When ordered Zr₂Zn₀.₅Cd₀.₅ (space group P4/nmm) is calculated with r2SCAN (remark: doubtful: it includes the strain energy of another functional's geometry), the ΔE_f is -0.2 eV per atom.